Simulation summary

Within HSE06-D3(BJ)//r²SCAN+rVV10, the reaction Sn-O-H* + Zr(NMe2)4 → Sn-O-Zr(NMe2)3* + HNMe2 (next cycle's ligand exchange; following O-H* + SnCl4 → O-SnCl3* + HCl and then O-SnCl3* + H2O → O-SnCl2(OH)* + HCl and then O-SnCl2(OH)* + H2O → O-SnCl(OH)2* + HCl and then O-SnCl(OH)2* + H2O → O-Sn(OH)3* + HCl; the grafted Sn is bonded to one O and one OH of the surface) on α-cristobalite SiO2(101) with a single-silanol density of 4.9 nm⁻² (simulation box cross-sectional area: 1.63 nm2) (remark: the starting surface has a lower form) is found to have a calculated gap of the thin slab with its surface states (before the step) of 6.18 eV, a highest occupied level of the slab (before the step, relative to vacuum) of -8.82 eV, a lowest unoccupied level of the slab (before the step, relative to vacuum) of -2.64 eV, a calculated gap of the thin slab with its surface states (after the step, with any gaseous product gone) of 4.64 eV, a highest occupied level of the slab (after the step, with any gaseous product gone, relative to vacuum) of -6.04 eV and a lowest unoccupied level of the slab (after the step, with any gaseous product gone, relative to vacuum) of -1.40 eV.